formula, symmetry, method, result, expt.
MnNaSb, P4/nmm, r2SCAN+rVV10, density 4.56 g/cm³; energy above competing phases -134 meV/atom; cohesive energy 2.96 eV/atom, "density 4.39 g/cm³ (Cu2Sb type, measured density)"
O4TcTi, Cmmm, r2SCAN+U, density 5.38 g/cm³, -
CrGaO3, R3c, GGA-PBE, density 5.63 g/cm³; energy above competing phases 44 meV/atom; cohesive energy 5.08 eV/atom, -
BaLaLiTe3, Cmcm, GGA-PBE, density 5.23 g/cm³; energy above competing phases -7 meV/atom; cohesive energy 4.04 eV/atom, -
AgBa2O3, Immm, r²SCAN, density 6.55 g/cm³; energy above competing phases -44 meV/atom; cohesive energy 4.62 eV/atom, -
AlCu2Mn Heusler alloy, -, r²SCAN, density 6.74 g/cm³; energy above competing phases -5 meV/atom; cohesive energy 3.88 eV/atom; states at Fermi level 0.30 per eV per atom, "density 6.6 g/cm³ (β, ordered Heusler, calculated from X-ray structure)"
B7MoNbZr, R-3m, GGA-PBE, density 6.36 g/cm³; energy above competing phases 29 meV/atom; cohesive energy 6.95 eV/atom; states at Fermi level 0.24 per eV per atom, -
Ni3P4Th2, P-4m2, r²SCAN, density 8.68 g/cm³; energy above competing phases 48 meV/atom; cohesive energy 5.48 eV/atom; states at Fermi level 0.28 per eV per atom, -
O5Sr4V, R-3m, r2SCAN+U+rVV10, density 5.24 g/cm³; energy above competing phases 91 meV/atom, -
Heusler Co2NbSn, -, r2SCAN+rVV10, density 9.45 g/cm³; energy above competing phases 83 meV/atom; cohesive energy 5.21 eV/atom; states at Fermi level 0.35 per eV per atom, "density 9.43 g/cm³ (AlCu2Mn type, X-ray density)"
GdCoGe3, I4mm, r²SCAN, density 8.19 g/cm³; energy above competing phases 6 meV/atom; cohesive energy 4.56 eV/atom; states at Fermi level 0.31 per eV per atom, -
ThMn2B2, Fddd, r²SCAN, density 8.60 g/cm³; cohesive energy 5.18 eV/atom; states at Fermi level 0.526 per eV per atom, -
Mn2NaO4, P-1, r2SCAN+U, density 3.99 g/cm³, -
Cl11Cs7Cu2, P-1, r2SCAN+rVV10, density 3.91 g/cm³; energy above competing phases 56 meV/atom; cohesive energy 3.27 eV/atom, -
Br4Rb2Zn, P21/m, r2SCAN+rVV10, density 3.89 g/cm³; energy above competing phases -14 meV/atom; cohesive energy 2.95 eV/atom, -
CrClF2, P42/mnm, r2SCAN+U, density 3.66 g/cm³; energy above competing phases 65 meV/atom, -